{"formula": "CaCrIrO6", "sg": "#163", "xc": "r²SCAN", "m* of holes parallel to the (001) plane [m_e]": 4.0, "hole effective mass along the c axis [m_e]": 5.5}